Computed values

MoSSe, two-dimensional structure, -0.8% uniaxial strain in its plane, at right angles to a shortest lattice vector by HSE06@PBE => calculated band gap E<sub>g</sub> 2.21 eV